First-principles data

AM05 gives AlFeGe(001) surface in P4/nmm (slab thickness = 5.5 Å) (remark: doubtful: it includes the strain energy of another functional's geometry) a surface energy γ of 1.5 J/m².